## ThMoC2 [Pnma, No. 62], spin-paired calculation
r²SCAN results
E_form: -0.34 eV per atom

## HfTi3CN3 [R3m, No. 160]
r²SCAN results
E_form: -1.69 eV per atom

## Pd3Bi2S2 [C2/m, No. 12]
r²SCAN results
E_form: -0.38 eV per atom

## In2GeSe4 [C2/m, No. 12]
r²SCAN results
E_form: -0.50 eV per atom

## GdBN2 [R-3c, No. 167]
r2SCAN+rVV10 results
E_form: -1.65 eV per atom

## Hf4CuN2 [P63/mmc, No. 194]
r²SCAN results
E_form: -1.11 eV per atom

## TbNiBi [F-43m, No. 216]
r²SCAN results
E_form: -0.78 eV per atom

## MgPbP2 [I-42d]
r2SCAN+rVV10 results
E_form: -0.19 eV per atom